Simulation summary

- LaScO₃ (Imma, No. 74): r²SCAN static dielectric constant ε0 38.3 [lab value: LaScO3 (Pnma): static permittivity 30 (298 K)]
- NdTiNbO₆ (P2₁/c, No. 14): r²SCAN static dielectric constant ε0 56.3 [lab value: NdTiNbO6 (Pnma): static permittivity 52 (ceramic, at 4.93 GHz)]
- Li₂HgSe₂ (C2/m, No. 12): r2SCAN+rVV10 static dielectric constant ε0 11.0
- LiZnSb (F-43m): HSE static dielectric constant ε0 21.3
- K2Si4O9 (P63/m): r²SCAN static dielectric constant ε0 7.0
- KPd₂O₃ (R-3m, No. 166): r²SCAN static dielectric constant ε0 8.1
- BiTeO₃F (P2₁, No. 4): r2SCAN+rVV10 static dielectric constant ε0 28.4
- rhombohedral BaTiO₃ (R3m, No. 160): GGA-PBEsol static dielectric constant ε0 57.1 [lab value: static permittivity 500 (trigonal, 173 to 203 K, approximate, below 1e8 Hz)]
- Nb₂O₅ (C2, No. 5): GGA-PBEsol static dielectric constant ε0 60.8 [lab value: Nb2O5 (amorphous): static permittivity 40]
- KNaTi₂O₅ (Cm, No. 8): r2SCAN+rVV10 static dielectric constant ε0 9.9
- NaTlO (R-3m): r2SCAN+rVV10 static dielectric constant ε0 16.3
- RbSrVO₄ (Cmcm, No. 63): r²SCAN static dielectric constant ε0 9.5
- LiBaBr₃ (Ama2, No. 40): r2SCAN+rVV10 static dielectric constant ε0 8.9
- Li₄BN₂(N₃) (P2/m, No. 10): r²SCAN static dielectric constant ε0 6.2
- ordered K₀.₅Na₀.₅Te (P6₃/mmc, No. 194): r2SCAN+rVV10 static dielectric constant ε0 7.0
- rhombohedral RbGeI3 (R3m): r2SCAN+rVV10 static dielectric constant ε0 25.7
- cubic Rb₂GeF₆: r²SCAN static dielectric constant ε0 5.0
- Na₃Li₄Mg₃Cl₁₃ (P6₃, No. 173): r²SCAN static dielectric constant ε0 5.1
- TlPaO₄ (P4/nbm, No. 125): GGA-PBEsol static dielectric constant ε0 56.4
- Li₂Ti(BO₃)₂ (R-3, No. 148): HSE static dielectric constant ε0 16.6
- Cs2ZrI6 (Fm-3m): r²SCAN static dielectric constant ε0 8.2
- Li₂SrMgSb₂ (P-3m1, No. 164): r²SCAN static dielectric constant ε0 20.7
- SiB₂O₅ (C2, No. 5): r2SCAN+rVV10 static dielectric constant ε0 3.4
- KCu₂GaS₃ (Ama2, No. 40): r²SCAN static dielectric constant ε0 15.3
- RbLi₂AcF₆ (P4/mmm, No. 123): r²SCAN static dielectric constant ε0 13.4
- SiOTe (Cmc2₁, No. 36): r2SCAN+rVV10 static dielectric constant ε0 7.1
- SrPbI₄ (Pmc2₁, No. 26): r2SCAN+rVV10 static dielectric constant ε0 14.9
- sinhalite (MgAlBO₄): HSE static dielectric constant ε0 7.9
- Li₂SeO₄·H₂O (P1, No. 1): r²SCAN static dielectric constant ε0 5.9
- Hg₂Te₃O₈ (C2/c, No. 15): HSE static dielectric constant ε0 22.3
- CsBrF₄ (C2/m, No. 12): HSE static dielectric constant ε0 8.1
- ZrO(SO4) (P4/nmm): r²SCAN static dielectric constant ε0 31.1